We ran r²SCAN+rVV10 on layered hexagonal phase of Al0.67Sc0.33N with a boron cation fraction of 8.33%, constrained to stay flat (in-plane lattice fixed to that of wurtzite (0001) at +2% biaxial strain, one Al28Sc16B4N48 special quasirandom structure) (remark: not checked against measurements) and found that its a-axis length is 3.310 Å and its cell parameter c is 4.496 Å.